Simulation summary

At the r2SCAN+rVV10 level, Ag1 Mg1 Na1 Pd1 Sb2 in R3m shows a bulk modulus K of 64 GPa.
At the DFT (r2SCAN) level, Ru7 W1 in P-6m2 shows a D_calc of 13.43 g/cc, a formation energy with respect to competing phases of -5 meV per atom, a crystal binding energy relative to isolated atoms of 6.54 eV atom⁻¹ and a density of states at the Fermi energy of 0.76 per eV per atom.
At the r2SCAN+rVV10 level, a (041)-oriented surface of Hf1 Pb1 S3 in Cmcm shows a surface energy σ of 0.55 J m-2.
At the self-consistent phonons (a learned potential corrected by r2SCAN+rVV10, on DFT's structure as the potential relaxed it when warm) level, As2 Cd2 Sr1 in P-3m1 (temperature: 300) shows a lowest static phonon frequency in the supercell at 300 K (SCPH, r2SCAN-corrected potential) of 23 1/cm, a lowest cell-doubling ω_static (SCPH, 300 K, r2SCAN-corrected MLP) of 37 1/cm, a static SCPH frequency of the lowest zone-center optical mode at 300 K using an r2SCAN-corrected MLIP of 61 1/cm, an anharmonicity score σ^A at 300 K from SCPH using an r2SCAN+rVV10-corrected MLIP of 0.25, a SCPH atomic volume at 300 K using an r2SCAN-corrected potential of 25.76 Å³ per atom and a vibrational free energy F_vib at T = 300 K (SCPH, r²SCAN-corrected ML potential) of -48.5 meV per atom.
According to r2SCAN+rVV10, ordered In₀.₅Al₀.₅S in Cc has a formation energy from the elements of -0.93 eV atom⁻¹.
According to r2SCAN+rVV10, Hf1 N1 Nb1 O1 S2 in R3m has a theoretical VBM–CBM gap of 1.07 eV.
According to DFT (r2SCAN), ordered Hf₀.₂₅Ti₀.₇₅ in P6/mmm has a net magnetization of 0.00 Bohr magnetons per atom.
According to DFT (r2SCAN), RbSnBi in I-42d has a theoretical VBM–CBM gap of 1.14 eV.
At the DFT (r2SCAN) level, Co1 Mn3 Sc1 Ta1 in P2₁3 shows a max. atomic moment of 3.11 μ_B, a μ0M of 1.04 T and a magnitude of the spin polarisation of the Fermi-level density of states of 46 %.
At the hybrid DFT (HSE06) level, triclinic BiTaO₄ shows an optical permittivity ε_opt of 5.11, a lowest optical phonon frequency ω_opt(Γ) of 47 1/cm and a highest zone-centre phonon wavenumber with the longitudinal-optical (LO) correction of 929 1/cm.
According to DFT (r2SCAN), Ga1 Na8 Pd1 in P4/nmm has a photon-energy span of the hyperbolic band of 0.00 eV, a chroma of 3, a lightness index L* of 94, a CIELAB red–green component of 0.00, a CIE 1976 colour parameter b* of 3 and a minimum plasma frequency over polarization directions of 4.21 eV.
According to DFT (r2SCAN), MgBe2Se3 in Cc has a shear modulus G of 36 GPa and a modulus of elasticity in tension of 91 GPa.
At the r2SCAN+U level, Rh2WO6 in P-31m (temperature: 300) shows a lattice thermal conductivity along the c axis at 300 K (BTE, r2SCAN+U) of 28.02 W/m-K.
At the r2SCAN+rVV10 level, O1 S3 Si2 in P-4n2 shows a shear modulus G of 23 GPa and a modulus of elasticity in tension of 52 GPa.
At the DFT (r2SCAN) level, Ca4ZrN3 in P21/m (wavelength: 633, thickness: 10) shows a reflectance contrast between polarisations at 633 nm of 23 points, a mean absorption cross section per unit volume of a small sphere in water at wavelengths from 400 to 700 nm of 14.5 μm² per μm³, a mean absorption cross section per unit volume of a small sphere in water at wavelengths from 700 to 1350 nm of 20.0 μm² per μm³ and an average interband ε2 from 800 to 2500 nm of 7.7.
According to hybrid DFT (HSE06), pyrite-type ZnO₂ has a formation energy from the elements of -0.78 eV atom⁻¹. In experiments on it, the formation enthalpy is -300 kJ/mol.
According to DFT (r2SCAN), Ba4SrO4 in R-3m has a theoretical VBM–CBM gap of 0.00 eV.
At the DFT (r2SCAN) level, Bi2 Hf4 Nb1 Pt1 in I4/mcm (remark: the magnetic order is undecided) shows a max. atomic moment of 0.10 μ_B, a μ0M of 0.05 T, a magnitude of the spin polarisation of the Fermi-level density of states of 11 % and an energy of the lowest non-ferromagnetic order relative to the ferromagnetic state of 2 meV per magnetic atom.
According to DFT (r2SCAN), Hf2 Re1 Rh1 in Fm-3m has a formation energy from the elements of -0.74 eV atom⁻¹.
According to DFT (r2SCAN), Ag1 In2 La3 Se8 in I-42d has a bulk modulus K of 47 GPa.
According to DFT (r2SCAN), the (010) surface of LiZnTiVN4 in Pc has a surface energy σ of 1.62 J m-2.
At the evGW0 level, O3 Rb2 Sn2 in I2₁3 shows a theoretical VBM–CBM gap of 2.97 eV.
According to DFT (r2SCAN), the (0001) surface of Mg2Ti3C2O3 in R-3m has a work function φ of 4.11 eV.
According to DFT (r2SCAN), Au15 Cu30 K14 in P4/mmm has an average volume per atom of 19.9 Å³ per atom.